Task: estimate the r²SCAN+rVV10 result for the band of the antisymmetric deformation of CH3 bonded to O (2 modes per cell) at the reacting site after the step O-HfCl3* + MeOH → O-HfCl2(OMe)* + HCl (earlier: HfCl4 binds at O-H and loses Cl as HCl) on low-cristobalite SiO<sub>2</sub>(101) (single-silanol coverage: 4.9 nm⁻²) (A<sub>cell</sub> = 1.6 nm²) (remark: such values missed their lab check in r2SCAN+rVV10; the product may have lower forms).
Answer: intensity-weighted mean harmonic frequency 1485 cm⁻¹ and harmonic band position after H → D exchange 1070 cm⁻¹

Q: What does r²SCAN+rVV10 give for the band of the free N-H stretch of hydrogen-bonded NH2 bonded to Hf and Si (one mode per cell) at the reacting site before the step N-HfCl2(NH2)* + NH3 → N-HfCl(NH2)2* + HCl (earlier: HfCl4 binds at N-H and loses Cl as HCl, then NH3 replaces the grafted group's Cl with NH2, releasing HCl) on β-Si3N4(0001) with 6.0 NH2 and 6.0 NH per nm² (1.5 nm² cell) (remark: such values missed their lab check in r2SCAN+rVV10)?
A: The harmonic normal-mode frequency is 3447 cm⁻¹ and the harmonic band position after H → D exchange is 2523 cm⁻¹.